DFT results

Formula & Space group & System & Functional & Remark & A(¹³C) principal value (smallest in magnitude) [MHz] & Principal ¹³C hyperfine coupling constant of intermediate magnitude [MHz] & Largest-magnitude principal component of the carbon-13 HFC tensor [MHz] & Core polarisation term of the ¹³C isotropic HFCC [MHz] \\
\hline
carbon (C) & #227 & Ni on a lattice site (NiC), charge +1, spin 1/2, about C2v symmetry, nucleus: C with 4 C at 1.52 to 1.55 Å, 3.91 Å from the atom with the most spin, mean of 2 alike & HSE & - & 19.6 & 19.7 & 31.8 & -3.82 \\
4H-silicon carbide & - & F substitutional on C neighboring a vanadium substitutional on Si, 4H polytype, charge 0, spin 1, on the hexagonal site of Si and the quasi-cubic site of C, about Cs symmetry, nucleus: C with 3 Si at 1.85 to 1.86 Å and 1 V at 1.99 Å, 1.99 Å from the atom with the most spin & HSE & - & -12.5 & -12.6 & -13.9 & 2.12 \\
boron nitride (BN) & #216 & C substitutional on N neighboring a Si substitutional on B (CN–SiB), charge +1, spin 1/2, about C3v symmetry, nucleus: C with 3 B at 1.56 to 1.57 Å and 1 Si at 1.74 Å, part of the defect and with the most spin & HSE & probably depends on the cell's size & 42.4 & 42.4 & 128 & -31.3 \\